DFT results

[PBE+D3(BJ)] BiS2 (#12), +1% (001) biaxial strain: E(ε) − E(0) = 1.636 meV per atom, mean in-plane stress (negative in compression) = 1.172 GPa
[PBE] AlAsGaN (#25), ε_[100] = +1.5%, uniaxial: E(ε) − E(0) = 1.107 meV per atom, σ_uniaxial (tensile > 0) = 1.527 GPa
[PBEsol] shandite-type Pb2Pd3S2, ε_[11-20] = +2%, uniaxial: E(ε) − E(0) = 1.069 meV per atom, σ_uniaxial (tensile > 0) = 0.910 GPa
[PBE] ordered GaAs0.6Sb0.4 (#160), biaxially strained by +1% in the (0001) plane, cell otherwise fixed: E(ε) − E(0) = 1.851 meV per atom, mean in-plane stress (negative in compression) = 1.230 GPa